{"compound": "AlMe2Cl adsorbed on α-cristobalite SiO2(101) with 4.9 F per nm²", "system": "non-dissociative adsorption, θ = 0.61 nm⁻²", "method": "HSE06-D3//r2SCAN+rVV10", "remark": "not checked against measurements; counts from the monomer, though the vapour can be largely dimers", "adsorption energy E_ads (negative = exothermic) [eV]": -0.65}